First-principles data

Br2 adsorbed on hydroxylated anatase TiO2(001) with 4.7 × 10¹⁴ terminal OH per cm², undissociated, 0.78 molecules/nm² / r2SCAN+rVV10 (remark: not checked against measurements; the real surface's reconstruction is left out) / adsorption energy (negative if bound) -0.44 eV
MoCl5 adsorbate on a fluorinated m-HfO2(-111) slab, 18.3 F atoms/nm², undissociated, 0.76 molecules/nm² / r2SCAN+rVV10 (remark: not checked against measurements; the surface is metastable, as it has a lower form; a bond of the surface opens) / adsorption energy (negative if bound) -0.93 eV